Simulation summary

## ordered ScInTe0.75Se1.25 in Cm, monoclinic
MACE-MPA-0 (machine-learned potential) results
modulus of rigidity (Hill average): 16.30 GPa
Hill-averaged Young's modulus: 41.16 GPa
highest Gamma-point phonon wavenumber of the calculated cell: 237.6 cm-1
isotropic Poisson ratio (VRH): 0.263
v_L (polycrystal): 3.104 km/s
speed of sound (shear waves, polycrystal): 1.761 km/s

## AgCuSnTe3 in P2_1/m, monoclinic
PET-OMat-S (machine-learned potential) results
modulus of rigidity (Hill average): 14.65 GPa
Hill-averaged Young's modulus: 38.91 GPa
isotropic Poisson ratio (VRH): 0.328
v_L (polycrystal): 2.898 km/s
speed of sound (shear waves, polycrystal): 1.465 km/s
Debye temperature from elastic constants: 162.4 K